Calculated properties

Compound  System  Method  Remark  Result
melt-quenched amorphous InGaZnO4 (quench rate 270 K/ps)  O atom (bonded to 2 In and 1 Zn; 3.49 Å from the defect) at an O vacancy (charge +2; the missing O was bonded to 1 In, 1 Ga and 2 Zn; nearest metals In at 2.4 Å, Zn at 2.4 Å, Ga at 2.6 Å, Zn at 3.0 Å and Zn at 3.2 Å)  LAK on r2SCAN geometries  such values missed their lab check; a learned potential made the glass  C_Q (e²qQ/h) of ¹⁷O 5.39 MHz
low quartz (SiO2)  N_O-N_O, charge -1, spin 1/2, about C1 symmetry, nucleus: O with 2 Si at 1.60 to 1.64 Å, 5.05 Å from the atom with the most spin  HSE06 hybrid DFT  HSE06, which gave the structure, may spread the hole too far  l = 1 component of the spin population in the atom's PAW sphere 0.004 electrons